First-principles data

trigonal Co2AlSi2 in No. 164, Zn incorporated on the Al sublattice, 1 in 9; HSE06; substitution energy E_sub 1.28 eV
tetragonal In4P2AsSb in No. 121, Si incorporated on the As sublattice, 1 in 4; PBEsol; substitution energy E_sub 1.29 eV
orthorhombic Mg3CdO4 in No. 31, Hg incorporated on the Cd sublattice, 1 in 4; HSE06 (remark: doubtful: it includes the strain energy of another functional's geometry); substitution energy E_sub 1.76 eV
tetragonal Pt2SSe in No. 115, O incorporated on the S sublattice, 1 in 8; vdW-DF2 (remark: doubtful: it includes the strain energy of another functional's geometry); substitution energy E_sub 0.37 eV
ScGeTe3, Se incorporated on the Te sublattice (next to 3 Ge and 3 Sc) in a sheet, 1 in 12; r²SCAN+SOC (remark: doubtful: it includes the strain energy of another functional's geometry); substitution energy E_sub -0.69 eV
hexagonal zinc telluride in No. 181, Co incorporated on the Zn sublattice, 1 in 12; r2SCAN; substitution energy E_sub 1.13 eV
hexagonal aluminum diboride in No. 191, Ir incorporated on the Al sublattice, 1 in 24; HSE06 (remark: doubtful); substitution energy E_sub 0.73 eV
rhombohedral Sc4Au3Sn in No. 166, Ge incorporated on the Sn sublattice, 1 in 4; HSE06; substitution energy E_sub -0.33 eV
tetragonal MgY2 in No. 123, Ca incorporated on the Y sublattice (13-fold site), 1 in 16; optPBE-vdW; substitution energy E_sub 0.21 eV
Li2O in Fm-3m, As substituting for O, 1 in 16; r²SCAN+D3(BJ); substitution energy E_sub 8.36 eV
orthorhombic Li3RhH4 in No. 63, Co incorporated on the Rh sublattice, 1 in 8; r2SCAN; substitution energy E_sub 1.46 eV
orthorhombic Ag2GeSiTe4 in No. 42, In incorporated on the Ge sublattice, 1 in 4; MACE-MPA-0 (machine-learned potential); substitution energy E_sub -0.78 eV